Q: What does PET-OMat-S (machine-learned potential) give for tetragonal AlIn2GaN4 (space group P-42m)?
A: The shear modulus (Hill average) is 80.95 GPa, the Young's modulus (Hill average) is 204.8 GPa, the energy of mixing from AlIn3N4 and AlGa3N4 in the P-43m structure is 29.31 meV/atom, the Poisson's ratio (Hill average) is 0.265, the Vickers hardness (empirical estimate) is 12.22 GPa and the longitudinal speed of sound in a polycrystal is 6.552 km/s.

Q: What does GGA-PBEsol give for Cd2SiGeAs4 (space group I-4)?
A: The shear modulus (Hill average) is 30.55 GPa, the Young's modulus (Hill average) is 79.04 GPa, the highest zone-centre vibration of the computed cell is 371.0 cm⁻¹, the energy of mixing from CdSiAs2 and CdGeAs2 in the I-42d structure is 0.126 meV/atom, the Poisson's ratio (Hill average) is 0.293 and the longitudinal speed of sound in a polycrystal is 4.424 km/s.

Q: What does MACE-MPA-0+D3(BJ) (machine-learned potential) give for orthorhombic Cd4HgTe5 (space group Imm2)?
A: The shear modulus (Hill average) is 11.11 GPa and the Young's modulus (Hill average) is 30.40 GPa.

Q: What does PET-OMat-S (machine-learned potential) give for rhombohedral In4AlP3As2 (space group R3m)?
A: The shear modulus (Hill average) is 29.83 GPa, the Young's modulus (Hill average) is 76.17 GPa, the elastic constant C11 is 101.7 GPa, the elastic constant C12 is 36.66 GPa, the elastic constant C13 is 30.80 GPa and the elastic constant C33 is 112.4 GPa.

Task: estimate the PET-MAD-S 1.6+D3(BJ) (machine-learned potential) result for cubic Na3LiH4 (space group Pm-3m).
Answer: shear modulus (Hill average) 25.97 GPa, Young's modulus (Hill average) 57.86 GPa, highest zone-centre vibration of the computed cell 933.8 cm⁻¹, Poisson's ratio (Hill average) 0.114, longitudinal speed of sound in a polycrystal 6.543 km/s and transverse speed of sound in a polycrystal 4.318 km/s

Q: What does PET-OMat-S (machine-learned potential) give for hexagonal Ca2Y2CAs2 (space group P-6m2)?
A: The shear modulus (Hill average) is 25.05 GPa, the Young's modulus (Hill average) is 65.49 GPa, the elastic constant C11 is 89.12 GPa, the elastic constant C12 is 54.28 GPa, the elastic constant C13 is 26.45 GPa and the elastic constant C33 is 117.5 GPa.

Q: What does PET-OMat-S (machine-learned potential) give for Mg5Cd2Se7 (space group Immm)?
A: The shear modulus (Hill average) is 36.76 GPa, the Young's modulus (Hill average) is 91.75 GPa, the highest zone-centre vibration of the computed cell is 271.5 cm⁻¹, the Poisson's ratio (Hill average) is 0.248, the longitudinal speed of sound in a polycrystal is 4.734 km/s and the transverse speed of sound in a polycrystal is 2.740 km/s.

Q: What does PET-OMat-S (machine-learned potential) give for orthorhombic TiNbMn2Fe2 (space group Cmc21)?
A: The shear modulus (Hill average) is 64.22 GPa, the Young's modulus (Hill average) is 169.9 GPa, the highest zone-centre vibration of the computed cell is 332.9 cm⁻¹ and the energy of mixing from TiNbFe4 and TiNbMn4 in the P63mc structure is 9.283 meV/atom.

Task: estimate the bond-order (force field) result for rhombohedral CdZn4Te5 (space group R3m).
Answer: shear modulus (Hill average) 19.18 GPa, Young's modulus (Hill average) 51.05 GPa, elastic constant C11 73.53 GPa, elastic constant C12 37.39 GPa, elastic constant C13 35.73 GPa and elastic constant C33 88.20 GPa

Task: estimate the PET-MAD-S 1.6 (machine-learned potential) result for monoclinic Nb2WMo2 (space group C2/m).
Answer: shear modulus (Hill average) 72.93 GPa and Young's modulus (Hill average) 190.4 GPa

Q: What does MEAM (force field) give for monoclinic CoCu (space group C2/m)?
A: The shear modulus (Hill average) is 67.28 GPa and the Young's modulus (Hill average) is 179.2 GPa.

Task: estimate the PET-OMat-S+D3(BJ) (machine-learned potential) result for monoclinic As4S3Se3 (space group Cm).
Answer: shear modulus (Hill average) 20.29 GPa, Young's modulus (Hill average) 49.78 GPa and Poisson's ratio (Hill average) 0.227

Q: What does MACE-MPA-0 (machine-learned potential) give for orthorhombic PtNiGeSi (space group Pmc21)?
A: The shear modulus (Hill average) is 63.33 GPa and the Young's modulus (Hill average) is 166.6 GPa.

Q: What does PET-OMat-S (machine-learned potential) give for In2Al3P4As (space group Imm2)?
A: The shear modulus (Hill average) is 38.65 GPa and the Young's modulus (Hill average) is 97.85 GPa.

Task: estimate the GGA-PBEsol result for trigonal Mg3ZnSiGeO8 (space group P3m1).
Answer: shear modulus (Hill average) 45.52 GPa, Young's modulus (Hill average) 121.6 GPa, highest zone-centre vibration of the computed cell 936.2 cm⁻¹, energy of mixing from Mg3ZnSi2O8 and Mg3ZnGe2O8 in the P-3m1 structure 0.769 meV/atom, Poisson's ratio (Hill average) 0.336 and longitudinal speed of sound in a polycrystal 6.740 km/s

Task: estimate the PET-OMat-S+D3(BJ) (machine-learned potential) result for monoclinic CuGaI4 (space group C2/m).
Answer: shear modulus (Hill average) 11.83 GPa, Young's modulus (Hill average) 30.26 GPa and Poisson's ratio (Hill average) 0.279